DFT results

Ca₃Pd₇P₄ in #12 / r²SCAN / interband ε2 (0.5 eV): 59 / interband ε2 (0.75 eV): 39 / interband ε2 (1 eV): 27 / interband ε2 (1.25 eV): 20 / interband ε2 (1.5 eV): 15 / interband ε2 (2 eV): 13
LaPd₂GeP in #107 / r²SCAN / bulk modulus: 122 GPa